DFT results

- disodium acetylide (space group #142): an independent-particle absorption spectrum (r²SCAN, shifted to HSE06's gap) birefringence Δn at 589 nm 0.116, n at 589 nm 1.66, theoretical offset of the absorption edge above Eg 0.49 eV